Computed values

formula & symmetry & system & theory & remark & result \\
\hline
Nb-Ru compound Nb$_7$Ru & Im$\bar{3}$m, No. 229 & +4.5% strain along [001], no Poisson relaxation & AM05 & - & density of states within about 0.2 eV of the Fermi level 1.153 states/eV per atom \\
titanium platinum sulfide Ti$_3$PtS$_8$ & R$\bar{3}$m, No. 166 & P = 1.5 GPa & vdW-DF-cx & - & calculated band gap 0.00 eV \\
TaSi$_5$C$_6$ & P$\bar{4}$m2, No. 115 & - & DFT (PBEsol) & without LO-TO splitting & highest zone-center phonon frequency 867 cm⁻¹ \\
Hf2MoSnTe6S2 & P2/m & - & rev-vdW-DF2 & - & net magnetic moment 0.13 μB per atom \\
A15 Ta$_3$Sn & - & under biaxial strain of -1% in the (110) plane & DFT (r2SCAN) & - & density 14.87 g/cm³; mean distance to the nearest neighbour 2.711 Å; shortest distance from Sn to its first shell of neighbours 2.943 Å; longest distance from Sn to its first shell of neighbours 2.966 Å; strain normal to the (110) plane 1.340 % \\
CsSrCaO$_6$Br & R3, No. 146 & - & DSH & - & calculated band gap 5.25 eV \\
alpha-NbPt$_3$ & - & under biaxial strain of +0.5% in the (001) plane & DFT (r2SCAN) & - & longest distance from Pt to its first shell of neighbours 2.842 Å; strain normal to the (001) plane -0.429 % \\
hexagonal CrSi$_2$ & - & +2% strain along [11$\bar{2}$0], no Poisson relaxation & SCAN+rVV10 & - & energy relative to the unstrained cell 5.913 meV/atom; uniaxial stress, positive in tension 8.107 GPa \\